Q³ α-cristobalite SiO2(101) surface (4.9 SiOH nm⁻²), band of the O-H stretch of weakly hydrogen-bonded OH bonded to Si (the lower in wavenumber of 2 such; one mode per cell) at the reacting site after the step O-Ru(C5H5)* + H2O + H2O → O-Ru(OH)* + CpH + H2O (earlier: RuCp2 binds at O-H and loses Cp as CpH), 1.6 nm² per periodic cell by rev-vdW-DF2 (remark: the product may have lower forms) -> average interatomic distance in the bonds that stretch 0.980 Å